{"formula": "(010) GaAl₂As₃ surface", "sg": "Imm2, #44", "case": "18.3 Å film", "xc": "PBE", "surface formation energy [J m-2]": 0.7}
{"formula": "(10-10) wurtzite InAs surface", "case": "15.1 Å film", "xc": "PET-MAD-S 1.6 (machine-learned potential)", "surface formation energy [J m-2]": 0.5, "experiment": "InAs (F-43m): surface energy = 0.43 J/m² (single crystal, (110) face, indentation)"}
{"formula": "(11-20) Ca₂N surface", "sg": "R-3m, #166", "case": "5.3 Å film", "xc": "r²SCAN+rVV10", "remark": "doubtful: it includes the strain energy of another functional's geometry", "surface formation energy [J m-2]": 1.1}
{"formula": "(010) Be₃Zn₃S₄Se₂ surface", "sg": "Cm, #8", "case": "16.8 Å film", "xc": "PBEsol", "remark": "doubtful: it includes the strain energy of another functional's geometry", "surface formation energy [J m-2]": 0.7}
{"formula": "(11-20) Na₂MnN₂ surface", "sg": "P-3m1, #164", "case": "8.9 Å film", "xc": "PBEsol", "surface formation energy [J m-2]": -0.3}
{"formula": "(11-20) Ge₅C surface", "sg": "P3m1, #156", "case": "3.8 Å film", "xc": "LDA", "remark": "doubtful: it includes the strain energy of another functional's geometry", "surface formation energy [J m-2]": 0.7}
{"formula": "NbVCO", "sg": "R3m", "case": "(11-20) surface, 4.6 Å film", "xc": "r²SCAN", "surface formation energy [J m-2]": 2.6}
{"formula": "(100) ordered LiBiSe₁.₅S₀.₅ surface", "sg": "Imm2, #44", "case": "14.0 Å film", "xc": "LDA", "surface formation energy [J m-2]": 0.4}
{"formula": "Cd5Se4Te", "sg": "I-4m2", "case": "(100) surface, 6.7 Å film", "xc": "TPSS", "remark": "doubtful: it includes the strain energy of another functional's geometry", "surface formation energy [J m-2]": 0.3}
{"formula": "TaNbCN", "sg": "R3m", "case": "(11-20) surface, 7.9 Å film", "xc": "PET-OMat-S (machine-learned potential)", "surface formation energy [J m-2]": 2.5}
{"formula": "rutile SnO2", "sg": "P42/mnm", "case": "(001) surface, 6.4 Å film", "xc": "PW91", "remark": "doubtful: it includes the strain energy of another functional's geometry", "surface formation energy [J m-2]": 1.6}
{"formula": "(010) Pb₆SSe₂Te₃ surface", "sg": "C2/m, #12", "case": "19.9 Å film", "xc": "PBE", "remark": "doubtful: it includes the strain energy of another functional's geometry", "surface formation energy [J m-2]": 0.3}
{"formula": "(110) ordered Hf₀.₅Zr₀.₅O₂ surface", "sg": "I4₁/a, #88", "case": "7.2 Å film", "xc": "LDA", "remark": "doubtful: it includes the strain energy of another functional's geometry", "surface formation energy [J m-2]": 1.4}
{"formula": "(101) Gd₂BiO₂ surface", "sg": "I4/mmm, #139", "case": "3.7 Å film", "xc": "MACE-MPA-0 (machine-learned potential)", "surface formation energy [J m-2]": 0.8}
{"formula": "L12 PdAu3", "sg": "Pm-3m", "case": "(111) surface, 4.7 Å film", "xc": "PET-OMAD-S (machine-learned potential)", "surface formation energy [J m-2]": 1.1}
{"formula": "(100) PbSn₃O₈ surface", "sg": "Cmmm, #65", "case": "6.8 Å film", "xc": "SevenNet-0 (machine-learned potential)", "surface formation energy [J m-2]": 0.7}
{"formula": "(001) MoFe₂B₄ surface", "sg": "Immm, #71", "case": "12.6 Å film", "xc": "PBE", "surface formation energy [J m-2]": 2.3}
{"formula": "ZrTiC2", "sg": "R-3m", "case": "(11-20) surface, 8.0 Å film", "xc": "LDA", "remark": "doubtful: it includes the strain energy of another functional's geometry", "surface formation energy [J m-2]": 3.8}
{"formula": "(110) CsCl-type CoTi surface", "case": "8.4 Å film", "xc": "SevenNet-0 (machine-learned potential)", "surface formation energy [J m-2]": 1.4}
{"formula": "Ba-122 (BaFe₂As₂)", "case": "(100) facet, 9.8 Å film", "xc": "r²SCAN+rVV10", "remark": "doubtful", "surface formation energy [J m-2]": 1.6}
{"formula": "(110) SiO₂ surface", "sg": "I-4, #82", "case": "12.5 Å film", "xc": "r²SCAN", "remark": "doubtful: it includes the strain energy of another functional's geometry", "surface formation energy [J m-2]": 1.8, "experiment": "SiO2 (phase not stated): mean surface energy = 0.307 J/m² (silica)"}
{"formula": "B2 NiAl", "sg": "Pm-3m", "case": "(110) surface, 6.1 Å film", "xc": "PBE", "remark": "doubtful: it includes the strain energy of another functional's geometry", "surface formation energy [J m-2]": 1.6}
{"formula": "(11-20) Be₃ZnS₂Se₂ surface", "sg": "R3m, #160", "case": "7.2 Å film", "xc": "WC", "remark": "doubtful: it includes the strain energy of another functional's geometry", "surface formation energy [J m-2]": 0.5}
{"formula": "α-Ta2C", "sg": "P-3m1", "case": "(10-10) surface, 13.4 Å film", "xc": "PBEsol", "surface formation energy [J m-2]": 4.0}
{"formula": "(010) ordered Ga₀.₈Al₀.₂P₀.₂As₀.₈ surface", "sg": "Cm, #8", "case": "7.9 Å film", "xc": "r²SCAN", "remark": "doubtful: it includes the strain energy of another functional's geometry", "surface formation energy [J m-2]": 0.8}
{"formula": "(010) CsO surface", "sg": "Immm, #71", "case": "9.5 Å film", "xc": "PBEsol", "surface formation energy [J m-2]": 0.2}
{"formula": "(111) L12 La₃In surface", "sg": "Pm-3m, #221", "case": "8.8 Å film", "xc": "r²SCAN", "surface formation energy [J m-2]": 0.8}
{"formula": "Ga3Al2As2Sb3", "sg": "R3m", "case": "(11-20) surface, 4.3 Å film", "xc": "PBE", "surface formation energy [J m-2]": 0.4}
{"formula": "(100) ZnSiO₃ surface", "sg": "C2/m, #12", "case": "17.6 Å film", "xc": "PBEsol", "surface formation energy [J m-2]": 1.7}
{"formula": "(001) CrB-type BaPb surface", "sg": "Cmcm, #63", "case": "7.2 Å film", "xc": "PET-OMat-S (machine-learned potential)", "surface formation energy [J m-2]": 0.4}
{"formula": "(010) Mg₂ZnSi₃N₆ surface", "sg": "Cm, #8", "case": "13.8 Å film", "xc": "PW91", "remark": "doubtful: it includes the strain energy of another functional's geometry", "surface formation energy [J m-2]": 0.9}
{"formula": "WGeSi", "sg": "I4mm", "case": "(110) surface, 9.2 Å film", "xc": "PBEsol", "surface formation energy [J m-2]": 2.2}